Simulation summary

- La3Mn2Sb3O14 (R-3m, rhombohedral), Sn(Sb) center, 1 out of 6: r²SCAN total magnetic moment per cell 19 Bohr magnetons, max. atomic spin moment m_s 4.253 Bohr magnetons